Simulation summary

According to r²SCAN, an O atom (bonded to 2 Ga and 1 Zn; 3.70 Å from the defect) at an O vacancy with one H 3.9 Å away (charge -1; as H on metal; the missing O was bonded to 2 Ga and 2 Zn; the metals nearest to the vacant site are Ga at 1.4 Å, Ga at 1.7 Å, Ga at 2.1 Å, Ga at 3.0 Å and Ga at 3.6 Å) in amorphous Ga-Zn-O with Ga:Zn = 5:1 (remark: such values missed their lab check; a learned potential made the glass; metals trap two of the electrons) has a C_Q (e²qQ/h) of ¹⁷O of 5.80 MHz and a ηQ of 0.48.
According to r2SCAN with semicore states, an O atom (bonded to 1 Ga and 2 Zn at 1.82 to 1.94 Å) in a-InGaZnO (In:Ga:Zn = 5:1:6) (pristine, quenched model 5) (remark: such values missed their lab check; a learned potential made the glass) has a C_Q (e²qQ/h) of ¹⁷O of 5.28 MHz.